tetragonal bismuth pyrotitanate (space group #92), (1 0 0) face | r2SCAN meta-GGA | E_vac − E_VBM: 6.18 eV